First-principles data

| compound | method | remark | adsorption energy from the free atom (negative if bound) [eV] |
|---|---|---|---|
| tin adatom on iridium (111) | r2SCAN+rVV10 | this method missed its lab check on metal adatoms | -4.960 |
| individual nickel atom adsorbed on the (0001) surface of ruthenium under an equibiaxial compressive strain of 3% | PBEsol | the same calculation in r2SCAN+rVV10 missed its lab check on metal adatoms | -4.630 |
| Ga/AlN(10-10) (single adatom, bare surface) | rev-vdW-DF2 | the same calculation in r2SCAN+rVV10 missed its lab check on metal adatoms | -2.160 |
| Cr adatom on single-layer 1T-PtSe2 | rev-vdW-DF2 | the same calculation in r2SCAN+rVV10 missed its lab check on metal adatoms; a closer site of lower spin may have been missed | -1.792 |
| a single Ga adatom on bare tetragonal W2N(001), of the β-Mo2N type | r2SCAN+rVV10 | this method missed its lab check on metal adatoms; the slab's magnetism may be an artefact; the surface is metastable, as it has a lower form | -4.134 |
| a single F adatom on monolayer 1T-PtS2 | rev-vdW-DF2 | not checked against measurements | -2.097 |
| chlorine adatom on molybdenum (100) | PBEsol | not checked against measurements | -4.871 |
| individual platinum atom adsorbed on the (100) surface of copper under an equibiaxial compressive strain of 1.5% | RPBE | the same calculation in r2SCAN+rVV10 missed its lab check on metal adatoms | -4.364 |
| a single F adatom on Ag(110) | r2SCAN+rVV10 | not checked against measurements | -3.830 |
| individual nickel atom adsorbed on the (0001) surface of titanium under an equibiaxial compressive strain of 3% | PBEsol | the same calculation in r2SCAN+rVV10 missed its lab check on metal adatoms; probably depends on the cell's size; the program warned about an electronic state; the clean slab's structure differs between functionals | -5.683 |
| single adsorbed nickel atom on (111)-oriented rhodium strained 1.5% in biaxial tension | r2SCAN+rVV10 | this method missed its lab check on metal adatoms; the slab's magnetism may be an artefact | -3.813 |
| Pd adatom on single-layer 1T-SnS2 | r2SCAN+rVV10 | this method missed its lab check on metal adatoms | -3.589 |
| Mn/GaAs(110) (single adatom, bare surface) | PBEsol | the same calculation in r2SCAN+rVV10 missed its lab check on metal adatoms | -2.595 |
| isolated Hf adatom on clean Ta-terminated θ-TaN(0001) | rev-vdW-DF2 | the same calculation in r2SCAN+rVV10 missed its lab check on metal adatoms | -6.010 |
| isolated V adatom on Cl-covered Si(111) (Cl bound 1:1 to the top-layer Si atoms) | HSE06+D3(BJ)//r2SCAN+rVV10 | the same calculation in r2SCAN+rVV10 missed its lab check on metal adatoms; the adatom is metastable, as it's lower once it enters or rearranges the surface; the program warned about an electronic state; may depend on the cell and k-mesh | -2.758 |
| Al/MgO(100) (single adatom, bare surface) | HSE06+D3(BJ)//r2SCAN+rVV10 | the same calculation in r2SCAN+rVV10 missed its lab check on metal adatoms | -1.515 |
| isolated Co atom on a graphene sheet under 1.5% in-plane biaxial tensile strain | rev-vdW-DF2 | the same calculation in r2SCAN+rVV10 missed its lab check on metal adatoms; functionals disagree on its spin | -1.329 |
| Zr/GaN(10-10) (single adatom, bare surface) | rev-vdW-DF2 | the same calculation in r2SCAN+rVV10 missed its lab check on metal adatoms; the adatom is metastable, as it's lower once it enters or rearranges the surface | -6.035 |
| Mo/InAs(110) (single adatom, bare surface) | PBEsol | the same calculation in r2SCAN+rVV10 missed its lab check on metal adatoms; the adatom is metastable, as it's lower once it enters or rearranges the surface; it lies within the top layers, so is no ordinary adatom; functionals disagree on its spin | -3.362 |
| sodium adatom on platinum (111) | r2SCAN+rVV10 | this method missed its lab check on metal adatoms; the program warned about an electronic state | -3.181 |
| isolated Cu adatom on Al(111) with 25% Pb in the top layer | r2SCAN+rVV10 | this method missed its lab check on metal adatoms; the adatom is metastable, as it's lower once it enters or rearranges the surface; the added element's arrangement is assumed | -3.367 |
| indium adatom on nickel (111) | RPBE | the same calculation in r2SCAN+rVV10 missed its lab check on metal adatoms | -2.675 |
| one Mn adatom on monolayer MoS2 stretched biaxially by 3% | HSE06+D3(BJ)//r2SCAN+rVV10 | the same calculation in r2SCAN+rVV10 missed its lab check on metal adatoms; the program warned about an electronic state; may depend on the cell and k-mesh; functionals disagree on its spin | -1.372 |
| Ir/ZrN(100) (single adatom, bare surface) | RPBE | the same calculation in r2SCAN+rVV10 missed its lab check on metal adatoms; the program warned about an electronic state | -4.830 |